Calculated properties

With DFT-r2SCAN, we obtain for Ca5Au6 (Immm, no. 71) a N(E_F) with SOC of 0.61 per eV per atom.

Calculations on Sc2RuAu (P4/mmm, no. 123) with DFT-r2SCAN yield a formation energy of -0.73 eV atom⁻¹.